Calculated properties

Task: estimate the r2SCAN+rVV10 result for a single Ti adatom on 3% biaxially tensile-strained Au(111) (remark: the adatom is metastable, as it's lower once it enters or rearranges the surface; functionals disagree on its spin).
Answer: shortest distance to an Au atom at the most stable adsorption site 2.51 Å, zad − z_top(clean) at the lowest-energy site 1.36 Å, Bader charge q in the most favorable site 1.34 e and abs(ms) of the adatom from Hirshfeld partitioning, lowest-energy adsorption site 1.55 μB